ThCaK<sub>2</sub>Se<sub>4</sub> (P2/m), temp. 600 K by r²SCAN+rVV10 → force from third-order IFCs as % of that from second-order IFCs at classical thermal displacements 29, four-phonon share of heat-carrying phonon scattering in per cent 15, coherences' conductivity κ<sub>C</sub> as a percentage of total lattice thermal conductivity 12
Sr2Ga2O5 (Pbca) by r²SCAN → frequency ω of the strongest infrared-active mode 284 cm-1, integrated molar absorption coefficient of the strongest IR band 640 km/mol, combined IR intensity of all vibrational modes 4964 km/mol, wavenumber of the highest-lying longitudinal polar phonon 743 cm-1
BaGeTeO6 (P-6c2), at 300 K by r²SCAN → lattice thermal conductivity (k<sub>L</sub>) 9.8 W/mK, lattice thermal conductivity κ<sub>pure</sub> of isotopically pure material 10 W/mK, lattice thermal conductivity at a grain size of 100 nm 6.2 W/mK, lattice heat diffusivity 4.7 mm²/s, volumetric specific heat at constant volume 2.07 MJ/(m³ K), anharmonic phonon linewidth as a percentage of phonon frequency (weighted by heat capacity) 1.0
Zn<sub>4</sub>Er<sub>8</sub>Ba<sub>5</sub>O<sub>21</sub> (I4/m) by r²SCAN → high-frequency edge of the phonon DOS 616 cm-1, frequency of the uppermost LO branch as q → 0 610 cm-1, mean phonon frequency 274 cm-1, Debye temperature θ<sub>D</sub> from the average phonon frequency 526 K, largest phonon band gap 0 cm-1, zero-point energy (ZPE) 51.0 meV atom⁻¹
sodium aluminium diphosphate (P2<sub>1</sub>/c), electrons by r²SCAN with spin–orbit coupling → Seebeck coefficient at 900 K and a carrier concentration of 1e+18 cm⁻³ -548 μV K⁻¹, Seebeck coefficient at 900 K and a carrier concentration of 1e+19 cm⁻³ -351 μV K⁻¹, Seebeck coefficient at 900 K and a carrier concentration of 1e+20 cm⁻³ -167 μV K⁻¹
BaNb<sub>2</sub>O<sub>11</sub>P<sub>2</sub> (R-3c) by r²SCAN → frequency ω of the strongest infrared-active mode 946 cm-1, integrated molar absorption coefficient of the strongest IR band 5231 km/mol, combined IR intensity of all vibrational modes 24799 km/mol, wavenumber of the highest-lying longitudinal polar phonon 1191 cm-1
SrYAgTe2S (Cmcm) by r²SCAN with spin–orbit coupling (remark: The undoped crystal's own electrons and holes change the coefficient by 10 μV/K or more up to 10¹⁸ per cm³ at 900 K, and the second set's often at heavier doping and lower temperature too. Those values hang on the gap, and on giving electrons and holes the same relaxation time. r2SCAN usually makes a gap too narrow. HSE06 gives these bands a gap of 1.39 eV) → undoped thermopower S at 600 K with relaxation time inversely proportional to the DOS -183 μV K⁻¹, undoped thermopower S at 900 K with relaxation time inversely proportional to the DOS -183 μV K⁻¹
Ce2Si2O7 (P21/c) by r²SCAN+U and HSE06 → electronic dielectric constant 3.13, phonon contribution to the static permittivity 9.86, refr. index 1.77, optical birefringence 0.010, reflectance R (hν < E<sub>g</sub>) 0.077, electronic polarizability volume 15.4 Å³ per formula unit; vs measured: Ce2Si2O7 (phase not stated): refractive index = 1.77 (at 589 nm)